DFT results

* PtSiP in No. 14, element: Pt: harmonic phonons in HSE06 (as a correction to r²SCAN's) HSE06-calculated single-axis √⟨u²⟩ of Pt at T = 0 K 0.0261 angstrom, HSE06-calculated single-axis √⟨u²⟩ of Pt at T = 298 K 0.052 angstrom